DFT results

When rhombohedral graphite (C) (space group R-3m) (+2% uniaxial strain along [11-20], other dimensions held) is calculated with r2SCAN+rVV10, the calculated E_gap is 0.0 eV. When unstrained C (diamond, Fd-3m) is measured, the band gap is 5.4 eV (298 K).
When Al5PtTi2 (space group Cmmm) is calculated with DFT-PBEsol, the lowest ω_opt(Γ) (< 0 if imaginary) is 101.8 cm-1, the electron-phonon interaction constant lambda is 0.188 and the average distance an electron travels between collisions at 300 K is 12.28 nm.